Task: estimate the r2SCAN result for ordered TiW0.5Mo0.5Co4 in P3m1 (remark: doubtful).
Answer: magnetic moment 0.89 μB per atom